Compound; Symmetry; Case; Functional; Remark; Result
SrHfMoO6; F-43m; neutral O vacancy, 36-atom cell; DFT-PBE; -; "mean radial displacement of the defect's first coordination shell (positive outward) 0.141 Å; maximum host-atom displacement Δr_max 0.490 Å"
CoCu; P63/mmc; -; DFT-PBEsol; -; E_form 0.15 eV per atom
ordered MgS₀.₅Se₀.₅; P4̄m2; -; GW (G0W0@PBEsol); -; computed bandgap 4.23 eV
Br1 Cl8 Cs3 Mg3; Cm; -; PBEsol+D3(BJ); -; electron effective mass 0.42 mₑ
ordered NaBr₀.₂₅Cl₀.₇₅; Pm3̄m; -; DFT-PBE; -; "transverse sound velocity vt of the polycrystalline aggregate 2.376 km/s; elastic Debye temperature θD 271.9 K"
ZrTiN2; R-3m; -; DFT-PBE; -; "DOS within ~0.2 eV of EF 0.407 states/eV per atom; mean Fermi velocity ⟨vF⟩ 6.652 10⁵ m/s"
In3AlGa2As3Sb3; P31m; -; DFT-r2SCAN; -; computed bandgap 0.00 eV
GaAl2PAs2; P3m1; neutral As vacancy (next to 3 Al and 1 Ga), under +1.5% of biaxial strain in the (0001) plane (on the ordered crystal's own axes), 24-atom cell; DFT-r2SCAN; doubtful; net spin magnetisation per cell 0.995 μ_B
(112̄0)-oriented Pb2 S2 Se1 Sn1 surface; P3m1; 4.3 Å thick layer; HSEsol; -; computed bandgap 2.01 eV
Hf1 S4 Sn1; Imma; -; PET-OMAD-S (machine-learned potential); -; "G_VRH 28.86 GPa; polycrystalline Young's modulus (Hill) 70.85 GPa"
Cd1 P1 Sb1 Sn1; R3m; S-for-P substitution, substitution level 1/7; DFT-PBE; doubtful; substitution energy E_sub -0.84 eV
TiAl2; I41/amd; (001) surface, 18.1 Å film; DFT (LDA); -; density of states at the Fermi level 0.378 states/eV per atom
Cd6 S1 Te5; P31m; -; DFT-PBEsol; -; "hole effective mass (harmonic mean over directions) 0.175 mₑ; G_VRH 14.03 GPa; polycrystalline Young's modulus (Hill) 38.06 GPa; highest Γ-point phonon frequency of the simulation cell 260.6 cm^-1; formation energy referenced to the P63mc phases of CdS and CdTe 10.74 meV atom⁻¹; ν_VRH 0.356"
ordered Ba₃Si₀.₅Ge₀.₅I₂; Fdd2; -; DFT-PBE; doubtful: the gap is so narrow that the bands may be inverted; electron effective mass 0.42 mₑ
Au5 Sb1; R32; Sn-for-Sb substitution, substitution level 1/4; DFT-PBEsol; -; "lattice constant a 5.146 Å; length of lattice vector c 14.14 Å; ⟨dNN⟩ (dopant site, 12-fold coordination) 2.939 Å; relative change in volume per atom -0.533 %"
Nb1 O1; Pm3̄m; neutral O-site vacancy, calculated in a cell of 24 atoms; DFT-r2SCAN; -; "mean radial displacement of the defect's first coordination shell (positive outward) -0.091 Å; maximum host-atom displacement Δr_max 0.091 Å"
(1 1 0)-oriented zinc-blende Si₀.₅Ge₀.₅ surface; -; 5.9 Å layer with hydrogen surface passivation; PBE0@PBE; -; electron affinity 2.56 eV
ordered Zr₀.₇₅Ti₀.₂₅O₂; I4̄2m; neutral interstitial Zr, 24-atom supercell, referenced to the pure elements; SevenNet-l3i5 (machine-learned potential); -; energy of formation 1.74 eV
(0 0 1)-oriented tetragonal CsO₂ surface; -; 10.7 Å thick layer; DFT-r2SCAN; doubtful: it includes the strain energy of another functional's geometry; surface formation energy 0.13 J/m²
InGaAs2; Amm2; Zn substituting for Ga (site 1 of 2), 1 in 8; DFT-r2SCAN; doubtful: it includes the strain energy of another functional's geometry; substitution energy E_sub 0.73 eV
SnGe; R-3m; (0001) surface, 14.1 Å film, hydrogen-capped; DFT-r2SCAN; -; electron affinity 4.36 eV
ordered Cd₀.₂₅Mg₀.₇₅O; Amm2; Ag-for-Cd substitution, substitution level 1/4; vdW-DF-C09; -; "net spin magnetisation per cell 1 μ_B; largest atomic spin magnetic moment 0.355 μ_B"
Al2 Ge2 O7; C2/c; -; DFT-PBEsol; -; computed bandgap 3.54 eV
Ge2 Se3 Sn4 Te3; P3m1; neutral Te-site vacancy (site 3 of 3), calculated in a cell of 36 atoms; DFT-PBEsol; -; computed energy gap between occupied and unoccupied states 0.000 eV
Hf1 Se6 Ti1 Zr1; P3m1; Lu-for-Zr substitution, substitution level 1/4; PBE+D3(BJ); -; DOS within ~0.4 eV of EF 0.241 states/eV per atom
ordered W₀.₅Mo₀.₅Si₂; -; (100)-cut slab, ~9 Å thick ({110} of the parent tetragonal lattice); DFT-PBE; -; "lattice constant a 4.558 Å; unit-cell parameter b 7.870 Å; ⟨dNN⟩ 2.541 Å; geometric thickness (center to center of the outermost atoms) 6.883 Å"
ordered AlP₀.₂₅As₀.₅Sb₀.₂₅; P4̄2m; -; GFN1-xTB (tight binding); -; elastic Debye temperature θD 306.1 K
LiI; Fm-3m; (110) surface, 8.5 Å film; DFT-PBE; -; surface formation energy 0.14 J/m²
Au1 Cu1 Sn2; P3̄m1; -; DFT-PBE; -; "DOS within ~0.2 eV of EF 0.326 states/eV per atom; mean Fermi velocity ⟨vF⟩ 11.45 10⁵ m/s; G_VRH 23.48 GPa; polycrystalline Young's modulus (Hill) 63.63 GPa; elastic stiffness constant C11 91.80 GPa; elastic stiffness constant C12 66.16 GPa"
MgZnSe2; R-3m; neutral Mg-on-Zn antisite, 28-atom cell, from the pure elements; MACE-MPA-0+D3(BJ) (machine-learned potential); -; energy of formation -1.79 eV
ordered Al₀.₄In₀.₂Ga₀.₄P; Imm2; -; DFT-PBE; -; bulk modulus B0 75 GPa
(1 0 0)-oriented Fe1 Ni1 surface; Pmmn; 3.8 Å thick layer; DFT-PBEsol; -; magnetic moment 1.79 μB per atom